First-principles data

Crystal & System & Theory & Remark & Energy relative to 0.875 perovskite SrTiO3 + 0.125 rock-salt SrO [meV per formula unit] \\
\hline
SrTiO3 in the perovskite structure with 1 vacant Ti site and 2 vacant O sites for every 8 formula units & most stable of the configurations tested, unstressed & HSE06 on r2SCAN+rVV10 geometries & not checked against measurements & 318.7 \\